DFT results

Formula; Symmetry; Case; Method; Remark; Result
m-hafnium oxide; -; Mo_{Hf} defect, charge -2, spin 1, about C1 symmetry, nucleus: Mo with 6 O at 2.06 to 2.36 Å, part of the defect and with the most spin; r2SCAN on HSE06 geometries; this charge is never the stable one; atomic spin population (Voronoi partitioning) 1.819 electrons
zinc-blende SiGe; F-43m; B on Ge's site next to a vacancy of Si, an ordered alloy, charge -1, spin 1, about C3v symmetry, nucleus: Si with 4 Ge at 2.40 to 2.42 Å, 2.42 Å from the atom with the most spin, mean of 6 alike; PBEsol on HSE06 geometries; the ground state is unsure; atomic spin population (Voronoi partitioning) 0.057 electrons
diamond cubic silicon; -; Crᵢ defect, charge +1, spin 5/2, about Td symmetry, nucleus: Si with 4 Si at 2.35 to 2.36 Å, 4.53 Å from the atom with the most spin, mean of 12 alike; PBEsol on HSE06 geometries; -; atomic spin population (Voronoi partitioning) 0.011 electrons
hafnium silicate; No. 141; Hᵢ–Hᵢ, charge -1, spin 1/2, about C2 symmetry, nucleus: Hf with 8 O at 2.11 to 2.31 Å, 3.1 Å from the atom with the most spin, mean of 2 alike; HSE06; this charge is never the stable one; "atomic spin population (Voronoi partitioning) 0.002 electrons; d-orbital spin population in the atom's PAW sphere 0.002 electrons"